First-principles data

crystal, space group, theory, result
Cs4Mg2SiSn, Amm2, hybrid DFT (HSE06), ρ 3.320 g/cm^3; average nearest-neighbor distance 3.317 angstrom; a 6.853 angstrom; lattice parameter b 11.99 angstrom; c 8.854 angstrom; average nearest-neighbor distance around Si (CN = 2) 2.572 angstrom
CoRh5Sc4Sn4, Pm, DFT (r2SCAN), ρ 8.153 g/cm^3; average nearest-neighbor distance 2.685 angstrom; a 7.676 angstrom; lattice parameter b 4.469 angstrom; c 7.742 angstrom; conventional-cell β 109.6 °